Computed values

- KIO3 in P1: G0W0 from r2SCAN (with r2SCAN's spin-orbit coupling added) computed G0W0+SOC direct band gap 5.34 eV, computed G0W0+SOC direct–fundamental gap difference 0.00 eV
- MgZn2TeO6 in R3: G0W0 from r2SCAN (with r2SCAN's spin-orbit coupling added) computed G0W0+SOC direct band gap 4.65 eV, computed G0W0+SOC direct–fundamental gap difference 0.03 eV
- Ba2SeS3 in P1: G0W0 from r2SCAN (with r2SCAN's spin-orbit coupling added) computed G0W0+SOC direct band gap 3.14 eV, computed G0W0+SOC direct–fundamental gap difference 0.31 eV
- TaO(PO4) in Ama2: G0W0 from r2SCAN (with r2SCAN's spin-orbit coupling added) computed G0W0+SOC direct band gap 5.97 eV, computed G0W0+SOC direct–fundamental gap difference 0.05 eV
- RbIO3 in R3m: G0W0 from r2SCAN (with r2SCAN's spin-orbit coupling added) computed G0W0+SOC direct band gap 4.89 eV, computed G0W0+SOC direct–fundamental gap difference 0.00 eV
- zavaritskite (BiOF) in P4/nmm: G0W0 from r2SCAN (with r2SCAN's spin-orbit coupling added) computed G0W0+SOC direct band gap 4.54 eV, computed G0W0+SOC direct–fundamental gap difference 0.00 eV
- LiCdInSe3 in Cm: G0W0 from r2SCAN (with r2SCAN's spin-orbit coupling added) computed G0W0+SOC direct band gap 2.38 eV, computed G0W0+SOC direct–fundamental gap difference 0.00 eV
- SbSI in C2/m: G0W0 from r2SCAN (with r2SCAN's spin-orbit coupling added) computed G0W0+SOC direct band gap 2.09 eV, computed G0W0+SOC direct–fundamental gap difference 0.11 eV
- Cs2S2 in P63/mmc: G0W0 from r2SCAN (with r2SCAN's spin-orbit coupling added) computed G0W0+SOC direct band gap 3.89 eV, computed G0W0+SOC direct–fundamental gap difference 0.00 eV
- Zn2SeCl2 in P-4m2: G0W0 from r2SCAN (with r2SCAN's spin-orbit coupling added) computed G0W0+SOC direct band gap 3.89 eV, computed G0W0+SOC direct–fundamental gap difference 0.00 eV
- KAuF6 in R-3: G0W0 from r2SCAN (with r2SCAN's spin-orbit coupling added) computed G0W0+SOC direct band gap 6.34 eV, computed G0W0+SOC direct–fundamental gap difference 0.05 eV
- NaLi3Zn2I8 in R-3m: G0W0 from r2SCAN (with r2SCAN's spin-orbit coupling added) computed G0W0+SOC direct band gap 3.95 eV, computed G0W0+SOC direct–fundamental gap difference 0.00 eV
- BiF5 in I4/m: G0W0 from r2SCAN (with r2SCAN's spin-orbit coupling added) computed G0W0+SOC direct band gap 6.11 eV, computed G0W0+SOC direct–fundamental gap difference 0.20 eV
- 2H-CdI2: G0W0 from r2SCAN (with r2SCAN's spin-orbit coupling added) computed G0W0+SOC direct band gap 3.76 eV, computed G0W0+SOC direct–fundamental gap difference 0.13 eV
- BeAl2Te4 in I-4: G0W0 from r2SCAN (with r2SCAN's spin-orbit coupling added) computed G0W0+SOC direct band gap 2.73 eV, computed G0W0+SOC direct–fundamental gap difference 0.00 eV
- Bi2SiO5 in Cmc2_1: G0W0 from r2SCAN (with r2SCAN's spin-orbit coupling added) computed G0W0+SOC direct band gap 4.23 eV, computed G0W0+SOC direct–fundamental gap difference 0.04 eV